Computed values

Formula & Space group & Case & Functional & 100 × F$_{cubic}$/F$_{harmonic}$ at classical thermal displacements & Percentage contribution of four-phonon processes to the scattering of heat-carrying phonons & Percentage contribution of tunneling to thermal conductivity \\
\hline
iron vanadium selenide FeVSe$_2$ & P-4m2, tetragonal & at 300 K & r²SCAN+rVV10 & 18 & 6 & 1 \\